Computed values

Ge5 Pb3 Sn2 (R3m), substitutional Bi on the Sn site (BiSn) (site 1 of 2), 12.5% Bi substitution by DFT (PBEsol) → DOS near E_F (about ±0.4 eV) 0.161 states/eV per atom
Se2 Ta1 Te2 W1 (P3m1) by DFT-LDA → DOS near E_F (about ±0.4 eV) 0.417 states/eV per atom
ordered Sn0.5Ge0.25Si0.25 (R3m) by PW91 → DOS near E_F (about ±0.4 eV) 0.206 states/eV per atom
C7 Mo6 W1 (P-6m2), substitutional vanadium on the Mo site (site 1 of 3), 5.56% V substitution by DFT (PBE) → DOS near E_F (about ±0.4 eV) 0.250 states/eV per atom
MoNiP (P-62m), As substituting for P (3-fold site), 16.7% As by PW91 → DOS near E_F (about ±0.4 eV) 0.671 states/eV per atom
Cd4 La1 (Fmmm) by PBEsol+D3(BJ) → DOS near E_F (about ±0.4 eV) 0.670 states/eV per atom
Hf1 Mo1 N2 (P-6m2) by DFT (PBEsol) → DOS near E_F (about ±0.4 eV) 0.543 states/eV per atom
C1 N1 Ti2 (R-3m) by DFT (PBE) → DOS near E_F (about ±0.4 eV) 0.322 states/eV per atom
Hf3 Si8 Ta1 (C222), neutral Ta antisite on the Hf site (TaHf) (next to 4 Hf and 10 Si), 24 atoms/cell by r2SCAN meta-GGA → DOS near E_F (about ±0.4 eV) 0.232 states/eV per atom
C1 N2 Nb1 Ti2 (Amm2) by SCAN → DOS near E_F (about ±0.4 eV) 0.368 states/eV per atom
ordered Sn0.75Si0.25 (P-4m2) by r2SCAN meta-GGA → DOS near E_F (about ±0.4 eV) 0.044 states/eV per atom
Co1 Ge4 Ni1 Pt6 Si4 (Cm) by r2SCAN meta-GGA → DOS near E_F (about ±0.4 eV) 0.271 states/eV per atom
RuIr3O8 (Cmmm), F substituting for O (site 1 of 3), 12.5% F by r2SCAN meta-GGA → DOS near E_F (about ±0.4 eV) 0.451 states/eV per atom
B1 In1 N1 Sb1 (R3m), substitutional S on the N site (SN), 1 of 7 replaced by r2SCAN meta-GGA → DOS near E_F (about ±0.4 eV) 0.113 states/eV per atom
Al6 Cu3 Ir1 Ru4 (Amm2) by r²SCAN+SOC → DOS near E_F (about ±0.4 eV) 0.450 states/eV per atom
L10 NiFe by LAK → DOS near E_F (about ±0.4 eV) 0.536 states/eV per atom, spin polarization around the Fermi energy -56.74 %, highest spin moment of any atom 2.924 Bohr magnetons [experiment: Fe0.5Ni0.5 (alloy, Fm-3m): ordered moment = 2.6 μB (for Fe, neutron diffraction and magnetometry)]
Mo1 P3 Ta1 W1 (P3m1), substitutional S on the P site (SP) (next to 3 Ta and 3 W), 1 of 12 replaced by DFT (PBEsol) → DOS near E_F (about ±0.4 eV) 0.437 states/eV per atom
Ba2 Cu1 O2 Se1 (P4/mmm) by PW91+U (remark: doubtful) → DOS near E_F (about ±0.4 eV) 0.252 states/eV per atom
Al1 Co1 Cu1 (F-43m), substitutional Ag on the Cu site (AgCu), 1 of 8 replaced by DFT (PBEsol) (remark: doubtful) → DOS near E_F (about ±0.4 eV) 1.071 states/eV per atom, spin polarization around the Fermi energy -48.87 %
Ti2IrNiSi2 (Pmn21) by r2SCAN meta-GGA → DOS near E_F (about ±0.4 eV) 0.602 states/eV per atom
ordered Hf0.5Zr0.5W2 (F-43m), substitutional Mo on the Hf site (MoHf), 1 of 4 replaced by DFT (PBE) → DOS near E_F (about ±0.4 eV) 0.505 states/eV per atom
Al1 Co8 Nb3 (C2/m) by DFT (PBEsol) → DOS near E_F (about ±0.4 eV) 0.714 states/eV per atom
Ge2Sn (P-3m1), neutral Ge vacancy (next to 3 Ge and 1 Sn), 24-atom cell by DFT (PBEsol) → DOS near E_F (about ±0.4 eV) 0.317 states/eV per atom
Ta1 Te4 Zr1 (P-3m1), substitutional Nb on the Ta site (NbTa), 1 of 4 replaced by DFT (PBE) → DOS near E_F (about ±0.4 eV) 0.496 states/eV per atom
WTe2 (Pmn21), I substituting for Te (site 1 of 4), 6.25% I by DFT (PBE) → DOS near E_F (about ±0.4 eV) 0.279 states/eV per atom
Cu2 La1 Si2 (I4/mmm) by DFT (PBE) → DOS near E_F (about ±0.4 eV) 0.279 states/eV per atom
Al1 In1 N1 Sb1 (R3m), neutral N vacancy (VN), 28 atoms/cell by DFT (PBEsol) (remark: doubtful) → DOS near E_F (about ±0.4 eV) 0.215 states/eV per atom
Cd1 Pb1 Ti2 (Pmmm) by LDA (VWN) → DOS near E_F (about ±0.4 eV) 0.948 states/eV per atom
NbMoSe2Te2 (P-6m2), V substituting for Nb, 25% V by r²SCAN+rVV10 (remark: doubtful) → DOS near E_F (about ±0.4 eV) 0.316 states/eV per atom, spin polarization around the Fermi energy -12.71 %
Hf2 N4 Nb1 Zr1 (Cmmm) by DFT (PBEsol) → DOS near E_F (about ±0.4 eV) 0.345 states/eV per atom
Sn2SeSTe2, sheet by r²SCAN+D3(BJ) → DOS near E_F (about ±0.4 eV) 0.195 states/eV per atom
Pt2Mo-type VNi2 (Immm), Nb substituting for V, under -0.5% of biaxial strain in the (100) plane, 20% Nb by DFT (PBEsol) → DOS near E_F (about ±0.4 eV) 0.848 states/eV per atom